First-principles data

[r2SCAN+rVV10] SiMe3Cl adsorbed on GaAs(100)-(2×2), ending in As dimers with one H each, 0.78 intact molecules per nm²: min. nonbonded d(Cl···As), Cl in adsorbate, As in surface = 3.57 Å, largest Si-Cl bond length change upon adsorption = 0.019 Å